According to DFT (r2SCAN), an O atom (bonded to 1 In and 2 Ga; to 2 In and 2 Ga without the defect; 2.28 Å from the defect) at interstitial H (charge -1; as H on metal; nearest metals Ga at 1.6 Å, In at 2.5 Å, In at 2.5 Å, Zn at 2.6 Å and Ga at 2.6 Å) in low-density amorphous InGaZnO₄ (5.53 g/cm³) (remark: not checked against measurements; a learned potential made the glass; usually not the lowest form at this charge; without the cell's charged background, about 0.2 eV higher per unit of positive charge; with the core hole its sign may differ) has an initial-state O 1s binding-energy shift (relative to its element's mean in the defect-free film) of -0.34 eV and an initial-state O 1s binding-energy shift (relative to the same atom without the defect) of -0.40 eV.

According to DFT (PBEsol), the band of the antisymmetric Si-Cl stretch of Cl bonded to Si (one mode per cell) at the reacting site after the step O-H* + SiHCl3 → O-SiHCl2* + HCl on amorphous SiO2 with 4.1 OH per nm² (1.5 nm² cell) (remark: such values missed their lab check in r2SCAN+rVV10; one small patch, and a learned potential made the glass; the product may have lower forms) has a harmonic wavenumber of 570 cm-1.

At the r²SCAN+rVV10 level, Mo(CO)6 adsorbed on a full inhibitor layer of ethanol (bound by EtOH + OH* → C2H5O* + H2O; 5.4 per nm²) on amorphous Al₂O₃ film surface with an areal OH density of 7.2/nm² (1.11 nm² supercell) (remark: not checked against measurements; one patch of a glass that a learned potential made; the slab has a lower form) shows a molecular adsorption energy (negative if bound) of -0.59 eV.

At the r²SCAN + Boltzmann transport with electron-phonon scattering level, BaSi (space group Cmcm) (axes c < a < b) (remark: this method missed its lab check) shows a phonon-limited resistivity at 295 K (along a) of 124 μΩ cm, a phonon-limited resistivity at 295 K (along b) of 167 μΩ cm, a phonon-limited resistivity at 295 K (along c) of 34.2 μΩ cm, a phonon-limited resistivity at 295 K (from the conductivity's mean over directions) of 69.3 μΩ cm and an electron mean free path at 295 K, as ρλ over the phonon-limited resistivity of 9.63 nm.

According to r²SCAN+rVV10, an antipolar Pbca HfO₂ (210) slab in vacuum (12 cation layers) (clean slab, indexed to a 10.0 × 5.2 × 5.0 Å bulk cell) (remark: not checked against measurements) has a surface energy (mean of both faces) of 2.1 J/m², an energy relative to the bulk monoclinic (P21/c) phase of 414.5 meV per cation, an energy of the crystal that it was cut from relative to the bulk monoclinic (P21/c) phase of 24.0 meV per cation and a magnitude of the difference between its faces' vacuum levels of 0.00 eV.

According to rev-vdW-DF2//r²SCAN+rVV10, bis(cyclopentadienyl)dihydridomolybdenum adsorbed on a full inhibitor layer of (dimethylamino)trimethylsilane (bound by SiMe3(NMe2) → SiC5H14N* + ½ H2; 2.0 per nm²) on bare W(110) (1.48 nm² cell) (remark: not checked against measurements) has a molecular adsorption energy (negative if bound) of -0.56 eV.

At the r²SCAN-D4//ωB97X-D3(BJ) level, gaseous ZrEtCl2 (name: dichloro(ethyl)zirconium) (remark: not checked against measurements) shows a vertical ionization energy of 6.87 eV, an adiabatic ionization energy of 6.76 eV and a vertical electron affinity of 0.44 eV.

At the PBEsol + Landauer transport level, C at the symmetric tilt GB in hcp Ru with boundary plane (101̄1) and tilt axis [12̄10] (solute in interstitial positions, 7.6 per nm² of boundary area) (remark: the same calculation in r2SCAN missed its lab check on pure metals' clean boundaries; the solute changed the boundary's structure; may not be converged) shows a specific resistance added to the clean boundary's of 0.397 fΩ m², a specific resistance of 0.680 fΩ m², a mean electron reflection probability of 52.3 % and a Landauer conductance per area of 0.7696 ×10¹⁵ S/m².

According to harmonic transition-state theory on optB88-vdW//rev-vdW-DF2, the reaction Al(CH3)2* + MoOF4* → Al(CH3)2F* + MoOF3* on Mo(110) (remark: the same calculation in rev-vdW-DF2 missed its lab check on barriers; only an estimate, as no saddle converged) has a log10 of the forward rate constant in s⁻¹ (200 °C, per site at unit coverages) of 12.0, a log10 of the forward rate constant in s⁻¹ (300 °C, per site at unit coverages) of 12.1 and a log10 of the forward rate constant in s⁻¹ (400 °C, per site at unit coverages) of 12.2.

According to ωB97M-V//r²SCAN+rVV10, Hf(OtBu)4 adsorbed on β-Si3N4(0001) with 6.0 F and 6.0 NH per nm² (coverage 0.67 per nm², intact) (remark: not checked against measurements) has an adsorption energy (negative if bound) of -0.92 eV.

At the r²SCAN+rVV10 level, a freestanding (101̄0)-oriented film of wurtzite ZnO (P63mc, 6 cation layers thick) (uncapped, biaxial strain: +2%) (remark: not checked against measurements) shows an effective coordination number in cation layer 1 (counted from the surface, mean of both faces) of 3.4, an effective coordination number in cation layer 2 (counted from the surface, mean of both faces) of 4.0 and an effective coordination number in cation layer 3 (counted from the surface, mean of both faces) of 4.0.

At the PBE0-D3(BJ)//ωB97X-D3(BJ) level, the gas-phase ion-pair formation e⁻ + SiCl3(acac) → SiCl3⁺ + acac⁻ + e⁻ (acac: acetylacetonato) (remark: not checked against measurements) shows a thermochemical threshold energy at 0 K of 9.25 eV.

At the PBEsol on r²SCAN geometries level, slip by 1/3[1̄1̄23] on the (112̄2) plane in scandium (Sc) (space group #194) (remark: not checked against measurements) shows a unstable stacking fault energy (relaxed only along the normal) of 867 mJ/m².

According to a collision-limit estimate on ωB97M-V//PBE0-D3(BJ), the gas-phase reaction SI2 → SI + I (remark: not checked against measurements; spin-orbit coupling is treated only roughly) has a log10 of an upper bound on the high-pressure rate constant in s⁻¹ (200 °C) of -0.3, a log10 of an upper bound on the high-pressure rate constant in s⁻¹ (300 °C) of 2.5 and a log10 of an upper bound on the high-pressure rate constant in s⁻¹ (400 °C) of 4.5.

At the PBEsol ΔSCF on r²SCAN geometries level, O at an interstitial site complexed with substitutional Se (Oᵢ–Se_Si) in diamond cubic silicon (space group #227) (charge 0, atom: Si with 1 O at 1.61 Å, 2 Si at 2.32 Å and 1 Se at 2.43 Å, 1.6 Å from the defect) (remark: such values missed their lab check; one k-point can split like atoms by about 0.3 eV; the frozen core may make Si's shifts 10 to 20% too large; less sure, as charge may have moved towards the hole) shows a core-level Si 2p binding-energy shift (relative to the perfect crystal) of 1.04 eV.

According to LAK on r²SCAN geometries, an O atom (bonded to 1 In and 3 Zn; 3.61 Å from the defect) at an O vacancy (charge 0; the missing O was bonded to 2 In and 2 Zn; nearest metals In at 2.0 Å, Zn at 2.0 Å, Zn at 2.1 Å, In at 2.4 Å and Zn at 3.4 Å) in amorphous In-Zn-O with In:Zn = 1:2 (remark: such values missed their lab check; a learned potential made the glass; it may ionize in a larger cell) has a quadrupole coupling C_Q of ¹⁷O of 2.67 MHz.